| crystal | symmetry | system | method | remark | result |
|---|---|---|---|---|---|
| amorphous Ga-Zn oxide (Ga:Zn = 1:2) | - | Ga atom (bonded to 4 O; 3.93 Å from the defect) at an O vacancy holding two H (charge +2; as one H on metal and a hydroxyl; the missing O was bonded to 1 Ga and 3 Zn; nearest metals Ga at 1.7 Å, Zn at 2.3 Å, Zn at 2.8 Å, Zn at 3.0 Å and Zn at 3.4 Å) | LAK on r2SCAN geometries | such values missed their lab check; a learned potential made the glass | gallium-71 quadrupolar coupling C_Q 15.3 MHz |
| low-cristobalite SiO2 (101) facet carrying trimethylsilyloxy groups at 2.4/nm² and OH at 2.4/nm² | - | C atom (in a molecule with no bond to the surface; bonded to H, O and C) of intact adsorbed butanal, coverage 0.61 per nm² | r2SCAN ΔSCF on r2SCAN+rVV10 geometries | not checked against measurements; one of several forms of this termination; at best metastable, as a reacted form is lower; less sure, as electrons probably drifted into a level that the hole pulls down | core-level C 1s binding-energy shift (relative to C bonded to H, O and C in gaseous butanal) -0.88 eV; final-state (screening) part of the C 1s shift (relative to C bonded to H, O and C in gaseous butanal) -1.19 eV |
| Br in place of one Ru atom 4.2 Å below the Al/Ru-terminated RuAl(110) surface | - | - | r2SCAN+rVV10 on rescaled rev-vdW-DF2 geometries | the same calculation in rev-vdW-DF2 missed its lab check on pure metals; the slab may have a lower magnetic state | substitution energy of Br for Ru (Br referenced to gas-phase HBr minus ½ H2, Ru to solid Ru) 3.83 eV |
| hafnon (hafnium(IV) silicate) | - | Pt_Hf defect | DFT-HSE06 | a charge may not be stable; a further charge may be stable; the carriers may be the host's own | maximum stable charge state, q_max 2 e |
| O-doped wurtzite Al0.75Sc0.25N with O on 6.25% of anion sites and charge-compensating vacancies on 2.08% of cation sites | - | (0001) film at -2% biaxial strain, one quasi-random Al35Sc12N45O3 cell, lowest unconstrained path found for polarization reversal in 48 formula units | DFT-PBEsol | not checked against measurements | activation barrier for ferroelectric switching 73.0 meV per formula unit |
| gaseous AlH(iPr) | - | name: hydrido(isopropyl)aluminium | binary-encounter-Bethe (BEB) theory on Hartree-Fock orbitals with an ωB97M-V threshold | this method missed its lab check | maximum total ionisation cross section by electron impact 12.3 Å² |
| orthorhombic nickel trialuminide | #62 | decohesion between adjacent (001) planes, cementite-type structure, axes c < a < b, cut between atomic planes 1.10 Å apart, with Al outermost on both sides | RPBE on rescaled r2SCAN geometries | not checked against measurements | relaxed W_sep (1×1 cell, total for the two surfaces) 2.43 J/m²; rigid W_sep (both faces together, unrelaxed) 2.64 J/m²; maximum traction under rigid separation (estimated at the r2SCAN peak-traction opening) 17.9 GPa |
| orthorhombic hafnium(IV) oxide | #29 | Al_Hf-V_O pair, charge +2, spin 1/2, on the O site with 4 Hf at a mean 2.18 Å, about C1 symmetry, nucleus: Hf with 7 O at 2.01 to 2.32 Å, 2.32 Å from the atom with the most spin | DFT-HSE06 | the electron may be partly the host's own | net spin within the atom's Voronoi cell -0.006 electrons; d-orbital spin population in the atom's PAW sphere -0.006 electrons |
| gallium(III) antimonide-I | - | B_Ga-V_Ga pair, in the lowest form on its migration path | DFT-r2SCAN | not checked against measurements | Ω_rel for q = -3 with EF at the valence-band maximum -43.6 Å3; ΔV_rel (q = -3, EF = EC) -111.4 Å3 |
| wurtzite GaN | P63mc | Zn on Ga's site next to interstitial F, charge -1, spin 1/2, about Cs symmetry, nucleus: Zn with 3 N at 1.95 to 2.02 Å and 1 F at 1.96 Å, part of the defect, 2.91 Å from the atom with the most spin | DFT-HSE06 | the isotropic part lacks core polarization | ⁶⁷Zn Fermi contact parameter a -3.05 MHz; Zn-67 anisotropic HFCC A_dip (A∥ = A_iso + 2A_dip) 0.30 MHz |
| SrZrO3 perovskite (2 Na_Sr + 1 O vacancy per 8 f.u.) | - | lowest arrangement found, stress-free, space group Pm | DD-PBE0 on r2SCAN+rVV10 geometries | not checked against measurements | theoretical energy band gap 4.9 eV |
| Mg+Ge co-substituted rocksalt GaN (cation-site fractions: 25% Mg, 25% Ge) | - | stress-free, one quasi-random Ga24Mg12Ge12N48 cell | HSE06 on r2SCAN+rVV10 geometries | not checked against measurements | E_VBM − E_VBM(wurtzite), aligned at the anions -0.32 eV; lowest unoccupied level relative to that of the wurtzite phase, aligned at the anions -0.31 eV |
| single Sb adatom at a close-packed step on vicinal Pt(100) | - | - | transition-state theory on RPBE with r2SCAN+rVV10's prefactor | the same calculation in r2SCAN+rVV10 missed its lab check on barriers; the prefactor is assumed, and may be tenfold off | per-path rate constant for interlayer exchange down the step at 25 °C 2.4e-09 s⁻¹; per-path rate constant for interlayer exchange down the step at 100 °C 4.1e-05 s⁻¹; per-path rate constant for interlayer exchange down the step at 250 °C 2.7 s⁻¹; per-path rate constant for interlayer exchange down the step at 400 °C 1300 s⁻¹ |
| gas-phase dissociation Ge(hmds)(OH) → Ge(hmds) + OH | - | hmds: bis(trimethylsilyl)amido | PBE0-D3(BJ)//ωB97X-D3(BJ) | not checked against measurements | bond cleavage energy at 0 K 4.22 eV |
| water-induced rupture of the Ge–Ge bond in the model germanium cluster Ge(OH)3-GeH3 with the aid of H3PO4 in aqueous medium | - | 3 further explicit waters, etchant at 1 mol/L, an alternative to the lowest path found, associative path | LC-ωPBE-D3(BJ)/SMD//B3LYP-D4 | this method missed its lab check; ωB97M-V's barriers for Ge and SiGe are far above those from measured etch rates | overall free-energy barrier ΔG‡ (25 °C, largest climb from the reactants or any earlier minimum) 181.1 kJ/mol |
| free-standing graphene sheet with one Si atom on it and a V6 pore (one missing hexagon) whose 6 edge atoms are replaced by O | - | where it lands | r2SCAN+rVV10 | - | guest harmonic frequency ω (highest mode, sheet held rigid) 444 cm⁻¹; 2nd highest harmonic vibrational frequency of the guest (sheet fixed) 400 cm⁻¹; 3rd highest harmonic vibrational frequency of the guest (sheet fixed) 177 cm⁻¹ |
| amorphous In-Ga-Zn oxide (In:Ga:Zn = 3:1:2) | - | O atom (of a hydroxyl; neighbours Ga at 1.92 Å (which has 4 O), In at 2.24 Å (5 O), In at 2.27 Å (6 O); H at 1.041 Å; 1.04 Å from the defect) at interstitial H (charge -1; as a hydroxyl; nearest metals Ga at 2.3 Å, Zn at 2.5 Å, In at 2.6 Å, In at 2.8 Å and Zn at 2.8 Å) | DFT-r2SCAN | such values missed their lab check; a learned potential made the glass; it may ionize in a larger cell; metals trap two of the electrons, and in HSE06 such forms are almost never as stable as charge +1 | C_Q (e²qQ/h) of ¹⁷O -3.00 MHz; η (EFG) 0.83 |
| tetragonal germanium(IV) oxide | - | W_Ge defect, charge +2 | DFT-PBEsol | rough, as a distortion around the defect is nearly unstable | W–O stretching force constant for the 4 nearest O neighbors 13.5 eV/Å²; W–O stretching force constant for the 5th to 6th nearest O atoms 9.8 eV/Å² |
| interstitial H atom near the interface of a Si4O5N2 layer on Si(001) | - | 0.0 Å into the amorphous Si4O5N2 from interface 1, bonded to 1 Si at charge +1, bonded to 1 Si at charge -1 | DFT-HSE06 | one site in one model; includes a wider rearrangement of the stack; its rebonding leaves an atom further out short of a bond; not converged with the cell's size; this method missed its lab check | Fermi energy relative to the Si VBM at which charge states 0 and -1 are equally stable 0.62 eV; E_CBM(Si) − ε(0/-1) 0.50 eV; (0/-1) charge transition level above the a-Si4O5N2 VBM 3.12 eV; Ec − E(0/-1), amorphous Si4O5N2 2.89 eV |
| the Si adatom on Si-terminated C11b WSi2(112) | - | top atoms shifted to the lowest form found in the cut's own cell | r2SCAN + transition-state theory with r2SCAN vibrations | this method missed its lab check on pure metals' adatoms; this form of the face wouldn't be stable in equilibrium | decimal logarithm of the defect diffusivity in cm²/s for surface migration along [11-1] at 300 °C -9.5 |
| amorphous 1:2:1 indium-gallium-zinc oxide | - | O atom (neighbours Zn at 1.97 Å (which has 5 O), In at 2.06 Å (5 O), In at 2.12 Å (6 O)), defect-free, quenched sample 7, 1 eV broadening, energy scale calibrated to ZnO's measured peak | r2SCAN with half a core hole | such values missed their lab check; a learned potential made the glass | oxygen K-edge photoabsorption onset (defined by σ reaching 0.25 Mb) 531.00 eV; center of gravity of the O K-edge absorption from 528 to 548 eV 538.40 eV; photon energy of the 1st of 4 absorption maxima at the oxygen K edge 532.9 eV; position of the 2nd of 4 oxygen K-edge absorption peaks 535.9 eV; position of the 3rd of 4 oxygen K-edge X-ray absorption peaks 539.8 eV; O K-edge XAS peak position (4th of 4 peaks) 545.0 eV |
| an Al vacancy near the interface of pseudomorphic Al0.25Ga0.75N on GaN(0001) | - | 6.1 Å into the Al0.25Ga0.75N from interface 2, the N face, (000-1), of GaN against Al0.25Ga0.75N, at a site bonded to 4 N | DFT-HSE06 | one site in one model; not converged with the cell's size; this method missed its lab check | U_eff (q = -2) 0.31 eV |
| non-crystalline InGaZnO4 formed by cooling at 3 kelvin per picosecond | - | O atom (of a hydroxyl; neighbours Ga at 1.84 Å (which has 4 O), Zn at 2.02 Å (5 O); H at 0.983 Å; 0.98 Å from the defect) at interstitial H (charge +1; as a hydroxyl; nearest metals Ga at 2.4 Å, Zn at 2.5 Å, In at 2.9 Å, Zn at 3.0 Å and Ga at 3.3 Å) | LAK on r2SCAN geometries | such values missed their lab check; a learned potential made the glass | C_Q (e²qQ/h) of ¹⁷O 7.14 MHz; η (EFG) 0.67 |
| wurtzite GaN co-doped with Zn (12.5% of cation sites) and Sn (12.5% of cation sites) | - | stress-free, one quasi-random Ga36Zn6Sn6N48 cell, uniform polarization reversal through the layered hexagonal structure | r2SCAN+rVV10 | this method missed its lab check; real films switch at far lower fields | Ec (intrinsic, max. path slope, forward) 32.5 MV/cm; intrinsic coercive field for backward switching, from the steepest slope of the energy path 32.3 MV/cm |